Task: estimate the r2SCAN+rVV10 result for La₃CoSb (space group Pnma, No. 62).
Answer: atomic volume 29 Å^3/atom